Simulation summary

bare Mo(110) slab, full inhibitor layer of (dimethylamino)dimethyl(3,3,3-trifluoropropyl)silane (bound by SiMe2(C2H4CF3)(NMe2) → SiC7H15NF3* + ½ H2), 1.54 nm² supercell, coverage of 2.0 molecules/nm² by r2SCAN+rVV10 (remark: this method missed its lab check on layers' densities and losses) -> mean reaction energy per molecule -1.48 eV
amorphous HfO2 surface with an OH density of 6.7 nm⁻², full inhibitor layer of p-toluidine (bound by toluidine + OH* → C7H8N* + H2O), 1.19 nm² supercell, coverage of 4.2 molecules/nm² by ωB97M-V//r2SCAN+rVV10 (remark: r2SCAN+rVV10 missed its lab check on layers' densities and losses; one patch of a glass that a learned potential made; the full layer is unfavourable at 200 °C and 100 Pa) -> mean reaction energy per molecule 0.16 eV
bare W(110) slab, full inhibitor layer of benzenethiol (bound by PhSH → C6H5S* + ½ H2), 1.48 nm² supercell, coverage of 2.0 molecules/nm² by rev-vdW-DF2//r2SCAN+rVV10 (remark: r2SCAN+rVV10 missed its lab check on layers' densities and losses) -> mean reaction energy per molecule -4.32 eV
bare TiN(100), full inhibitor layer of (dimethylamino)dimethyl(octyl)silane (bound by SiMe2(nOct)(NMe2) → SiC12H28N* + ½ H2), 1.78 nm² cell, 1.1 molecules per nm² by optB88-vdW//r2SCAN+rVV10 (remark: r2SCAN+rVV10 missed its lab check on layers' densities and losses; this layer may not form) -> mean reaction energy per molecule -1.40 eV